First-principles data

GGA-PBEsol gives a neutral Ta-on-Au antisite in Ta3Au in P4/mmm (32-atom cell) an average DOS within approximately ±0.4 eV of the Fermi level of 0.860 states/eV per atom.
HSE06 predicts that the neutral hydrogen interstitial in Mo2NbSe8W in Cm (24-atom simulation cell) has an average DOS within approximately ±0.4 eV of the Fermi level of 0.240 states/eV per atom.
r²SCAN predicts that the neutral ruthenium vacancy (next to 2 Co and 10 Ru) in CoRu5 in R32 (24-atom simulation cell) has an average DOS within approximately ±0.4 eV of the Fermi level of 0.957 states/eV per atom, a spin polarization P close to the Fermi level of -2.42 % and a largest on-site spin moment of 1.623 μ_B.
HSE06 predicts that the neutral tantalum vacancy in BiPd6Ta in P4/mmm (32-atom simulation cell) has an average DOS within approximately ±0.4 eV of the Fermi level of 0.307 states/eV per atom.
HSE06 gives Hf2NiSi3 in Fmmm an average DOS within approximately ±0.4 eV of the Fermi level of 0.182 states/eV per atom.
r²SCAN predicts that a hafnium substitutional on yttrium in MgP3Rh4Y2 in C222 (1 out of 6) has an average DOS within approximately ±0.4 eV of the Fermi level of 0.417 states/eV per atom.
r²SCAN predicts that Cd2Si in Fm-3m has an average DOS within approximately ±0.4 eV of the Fermi level of 0.201 states/eV per atom.
LDA predicts that Ta substituting for Sr in SrYZn2Ga2 in C2/m (1 in 4) has an average DOS within approximately ±0.4 eV of the Fermi level of 0.383 states/eV per atom.
HSE06 gives a neutral Ta vacancy in Ta3Ni in Pm-3n (32-atom cell) an average DOS within approximately ±0.4 eV of the Fermi level of 0.583 states/eV per atom.
GGA-PBEsol gives Co9TiV2 in P4/mmm an average DOS within approximately ±0.4 eV of the Fermi level of 1.127 states/eV per atom.
LDA predicts that a tungsten substitutional on molybdenum in AlMoPd6 in P4/mmm (1 out of 4) has an average DOS within approximately ±0.4 eV of the Fermi level of 0.706 states/eV per atom, a spin polarization P close to the Fermi level of 5.92 %, a net spin magnetic moment per cell of 1.27 μ_B and a largest on-site spin moment of 0.360 μ_B.
r²SCAN-L predicts that a mercury substitutional on gold in Al4AuGa2La in P4/mmm (12.5% Hg-doped) (remark: doubtful) has an average DOS within approximately ±0.4 eV of the Fermi level of 0.293 states/eV per atom.
r²SCAN predicts that a phosphorus substitutional on selenium (3-fold site) in a sheet of PtS2Se4Ta2 (25% P-doped) has an average DOS within approximately ±0.4 eV of the Fermi level of 0.330 states/eV per atom.
r²SCAN+SOC gives Y substituting for Sc (6-fold site) in Sc4ZnN3 in P63/mmc (4.17% Y) an average DOS within approximately ±0.4 eV of the Fermi level of 0.368 states/eV per atom.
r²SCAN gives S substituting for P (site 1 of 3) in Y2Co12P7 in P-6 (1 in 14) (remark: doubtful: the cells may differ in a second way, such as a distortion that only some of them made, so their differences needn't come from the stated change) an average DOS within approximately ±0.4 eV of the Fermi level of 0.471 states/eV per atom, a spin polarization P close to the Fermi level of 18.81 %, a net spin magnetic moment per cell of 13.09 μ_B and a largest on-site spin moment of 1.300 μ_B.
r²SCAN predicts that a neutral palladium antisite on the zinc site in Ca2Pd3Zn in R-3m (24-atom simulation cell) has an average DOS within approximately ±0.4 eV of the Fermi level of 0.335 states/eV per atom.